formula	symmetry	case	method	calculated band-gap energy [eV]
trigonal CdHgZnTe$_{3}$	P3m1	(11$\bar{2}$0) surface plane, t$_{film}$ = 9.0 Å	PBEsol	1.18
tetragonal Ag$_{4}$CuZn$_{5}$	P4/mmm	(1 1 0) surface plane, t$_{film}$ = 6.3 Å	PBEsol	0.00
TaAu	-	thin (101)-oriented layer, approximately 8 Å thick, {221} in cubic notation, with copper replacing the outermost gold	PBEsol	0.00
hexagonal ScZnIn	P6$_{3}$mc	(11$\bar{2}$0) surface plane, t$_{film}$ = 4.5 Å	HSE06	0.00
orthorhombic HfNiSi$_{3}$	Cmmm	-	PBEsol	0.00
monoclinic HfVO$_{4}$	P2$_{1}$/c	-	r2SCAN	0.57
triclinic Cu$_{2}$CdGeS$_{2}$Te$_{2}$	P1	-	HSE06	1.09
tetragonal HfTiCu	I4mm	(1 1 0) surface plane, t$_{film}$ = 10.7 Å	HISS	0.00